DFT results

We ran r2SCAN on interstitial H in amorphous SnO2 (mean over sites) (remark: a learned potential made the glass; not checked against measurements; only 6 of 18 sites gave a value; in r2SCAN it would probably ionise first at some sites) and found that its lowest single-jump barrier, M–H → M′–H, charge -1 is 0.79 eV. We ran HSE06 (relaxed in HSE06) on an H-occupied O vacancy in amorphous In-W oxide with In:W = 14:1 (mean over sites) (remark: a learned potential made the glass; not checked against measurements; only 6 of 12 sites gave a value; in r2SCAN it would probably ionise first at most sites) and found that its lowest elementary-step barrier for H leaving a metal to become a hydroxyl, charge +1 is 1.36 eV. When H_i in a-In-Hf-O (In:Hf = 5:1) (mean over sites) is calculated with HSE06 (relaxed in HSE06) (remark: a learned potential made the glass; not checked against measurements; in r2SCAN it would probably ionise first at some sites), the lowest single-jump barrier, M–H → M′–H, charge -1 is 0.87 eV.